Computed values

| Formula | Case | Method | Remark | Energy of the initial state relative to the neutral dangling bond alone, H2 in the gas and an electron at the conduction edge of Ge [eV] | Energy of the transition state relative to the neutral dangling bond alone, H2 in the gas and an electron at the conduction edge of Ge [eV] |
|---|---|---|---|---|---|
| a Ge dangling bond (backed by three Ge) near the interface of Al2O3 on Ge(001) | 0.6 Å into the Ge from interface 2, the lower (001) face of Ge against Al2O3, total charge -1, reaction: Ge-H + H in a bond of the channel → bare Ge + H2 | HSE06 | one path at one site in one model; the bonds that change differ from those named; not checked against measurements | 0.48 | 1.13 |